Simulation summary

Formula; Symmetry; Case; Functional; Result
trigonal GeSi2; P3m1; -; GW (G₀W₀@PBE); computed VBM–CBM gap 0.91 eV
Sc2InN3; I4/mmm; +2.4% uniaxial strain along [001]; GGA-PBEsol; K0 186 GPa